Calculated properties

formula & symmetry & case & theory & remark & result \\
\hline
non-crystalline InGaZnO$_4$ formed by cooling at 270 kelvin per picosecond & - & O atom (bonded to 1 Ga and 2 Zn at 1.82 to 1.93 Å), defect-free, quenched sample 1 & r²SCAN with semicore states & such values missed their lab check; a learned potential made the glass & ¹⁷O quadrupolar coupling constant C_Q 4.03 MHz \\
reaction cyclo[CCHCHCHCHCH]* → cyclo[CCCHCHCHCH]* + H* on Si-terminated hexagonal MoSi2(10-11) & - & - & harmonic transition-state theory on RPBE//rev-vdW-DF2 & - & log10 of the rate constant of the forward reaction in s⁻¹ at 200 °C 0.8; log10 of the rate constant of the forward reaction in s⁻¹ at 300 °C 2.9; log10 of the rate constant of the forward reaction in s⁻¹ at 400 °C 4.3; log10 of the reverse reaction rate per site in s⁻¹ at unit coverages and 300 °C 5.6 \\
clean Ru(0001) surface & - & reaction [C4H7O]* + Ru(chd)(CO)3 → [C4H7O]Ru(chd)(CO)2* + CO (Ru(chd)(CO)3 = tricarbonyl(1,3-cyclohexadiene)ruthenium) at a full inhibitor layer of butanal (bound by butanal → C4H7O* + ½ H2; 3.8 per nm²), less one molecule per cell,, 1.57 nm² cell & r²SCAN+rVV10 & not checked against measurements; a spectator ligand has slipped on or left its metal & energy of the adsorbed products relative to the separated reactants -1.21 eV; ΔE$_r$ for non-interacting reactants going to non-interacting products -1.00 eV \\
2×1-reconstructed (100) face of silicon with each row consisting of identically oriented NH$_2$–Si–Si–H dimers & - & band of the bend of SiH bonded to three Si (mixed with the Si-N stretch of NH2 bonded to Si; 7 modes per cell) at the reacting site after the step N-H* + HfCl4 → N-HfCl3* + HCl, 1.2 nm² cell & r²SCAN+rVV10 & the product may have lower forms; less sure, as it couples to atoms that were held & position of the band's lowest-lying mode in the harmonic approximation 596 cm⁻¹; harmonic wave number of the uppermost mode in the band 655 cm⁻¹ \\
tBuOH adsorbed on hydroxylated α-Al2O3(0001), with 15.3 bridging OH per nm² & - & coverage 0.73 per nm², intact & r²SCAN+rVV10 & - & deformation energy of the substrate 0.08 eV; adsorbate distortion energy 0.04 eV; adsorbate-surface interaction energy relative to the deformed fragments -0.98 eV; nonlocal vdW term of the adsorption energy -0.27 eV \\
cubic Rh & Fm$\bar{3}$m, #225 & hop of a single Pd impurity into an adjacent Rh vacancy, 2.69 Å jump with fractional vector 0, 0.5, 0.5 & LAK + a wind-force scattering model & the same calculation in r2SCAN missed its lab check; the calculated sign isn't robust; its sign is often wrong in transition metals & electron-wind parameter K = ρZ_wind for I ∥ jump vector, counted negative when the wind drives the atom along the electron flow -17 μΩ·cm \\
reaction SiH(SiH$_3$)(OH)-SiH$_3$ + OH⁻ (Si-Si cleavage, aqueous, Si cluster model) & - & 3 further explicit waters, etchant at 1 mol/L, associative path & ωB97M-V/SMD//B3LYP-D4 & this method missed its lab check & Gibbs free energy of activation ΔG‡ at 25 °C for the greatest climb from the reactants or any previously reached minimum 48.9 kJ mol⁻¹; common logarithm of the transition-state theory (TST) rate per bond per second in 1 molar etchant at 25 °C 4.2; Eyring log(k$_2$/M⁻¹ s⁻¹) per bond at 25 °C and infinite dilution 6.7 \\
splitting of Ge(SiH$_3$)(OH)$_2$-SiH$_3$ (model cluster for SiGe) at its Ge–Si bond by the OH⁻ anion together with the N(CH$_3$)$_4$⁺ cation in aqueous medium & - & 3 further explicit waters, etchant at 1 mol/L, its parts already together, associative path & ωB97M-V/SMD//B3LYP-D4 & this method missed its lab check & Gibbs free energy of association of the separated reactants into the reactant complex at 25 °C -0.6 kJ mol⁻¹; free energy of TS1 with respect to the isolated reactants at 25 °C (Ge–O formation with 2 H transfers) 30.2 kJ mol⁻¹; Gibbs free energy of the first intermediate (adduct) relative to the separated reactants at 25 °C 13.6 kJ mol⁻¹; Gibbs energy at 25 °C of the second transition state, where the germanium–silicon bond breaks, referenced to infinitely separated reactants 61.9 kJ mol⁻¹; relative Gibbs energy ΔG of INT2 (bond cleaved, incoming group bound to the central atom, 25 °C, separated reactants as zero) 53.7 kJ mol⁻¹; ΔG(TS3, H transfer) vs. separated reactants at 25 °C 67.5 kJ mol⁻¹ \\
4H-SiC (P63mc) doped with nitrogen to 1.3×10²¹ cm⁻³ (2.78% of the carbon sites) & - & periodic array of neutral dopants, site beside 4 Si (hexagonal), at the undoped r2SCAN lattice, a competing form, moved to the site beside 4 Si (quasi-cubic), site symmetry 3m & DFT-r2SCAN & not checked against measurements & energy above the most stable configuration (3m site symmetry) 0.02 eV; ⟨d$_{NN}$⟩ around N 1.913 Å; distance from N to its closest neighboring atom 1.910 Å; longest N nearest-neighbor bond length 1.914 Å; magnitude of the N off-centring from the lattice site 0.00 Å \\
Ga-Zn-O in the amorphous phase (Ga:Zn at. ratio 1:1) & - & Zn atom (bonded to 5 O; 3.43 Å from the defect) at interstitial H (charge -1; as a hydroxyl; nearest metals Ga at 2.2 Å, Ga at 2.4 Å, Zn at 2.4 Å, Zn at 2.6 Å and Zn at 2.7 Å) & HSE06 on r²SCAN geometries & such values missed their lab check; a learned potential made the glass; metals trap two of the electrons, and in HSE06 such forms are almost never as stable as charge +1; includes a lasting rearrangement of the glass & ⁶⁷Zn quadrupole coupling constant (C_Q) 12.0 MHz \\
cubic AlP & F$\bar{4}$3m, #216 & CTB on (111), a rotation twin & HSE06 on r²SCAN geometries & - & electron potential-energy step across the fault, towards the cation face 0.036 eV \\
the gas-phase dissociative electron attachment e⁻ + HCOOMe → CH3OCO + H⁻ & - & parent molecule: methyl formate & PBE0-D3(BJ)//ωB97X-D3(BJ) & not checked against measurements & minimum energy thermochemically required for the reaction at 0 K 3.50 eV \\
gas-phase reaction S(NH2)2 → S(NH2) + NH2 & - & - & ωB97M-V//PBE0-D3(BJ) & not checked against measurements & ΔH$_{diss}$(298 K) of the bond 254.6 kJ mol⁻¹; Gibbs free energy of reaction at 298 K and 1 bar 205 kJ mol⁻¹; Gibbs free energy of reaction at 500 K and 1 bar 170 kJ mol⁻¹; Gibbs free energy of reaction at 700 K and 1 bar 137 kJ mol⁻¹ \\
the reaction CH2NH2* → CH2* + NH2* on Al/Rh-terminated RhAl(110) & - & - & optB88-vdW//rev-vdW-DF2 & the same calculation in rev-vdW-DF2 missed its lab check & transition-state energy relative to the adsorbed reactant 1.16 eV \\
Co(CH$_2$CHCH)(CO)$_3$ adsorbate on CoSi$_2$(111), Si-terminated & - & - & rev-vdW-DF2 & - & net atoms-in-molecules (AIM) charge of the adsorbate -1.85 e; work function change upon adsorption at one adsorbate per 1.49 nm² -0.23 eV; maximum harmonic vibrational wavenumber of the adsorbate 2993 cm⁻¹ \\
β-Si$_3$N$_4$(0001) surface with OH and NH densities of 6.0 and 6.0 nm⁻², respectively & - & bis(dimethylamino)dimethylsilane adsorbed, 1.50 nm² cell, gas at 10 Pa & transition-state theory on HSE06-D3(BJ)//r²SCAN+rVV10 & not checked against measurements; the slab has a lower form & common logarithm of the fraction of sites occupied by the intact molecule at equilibrium at 250 °C, disregarding reactions -5.0 \\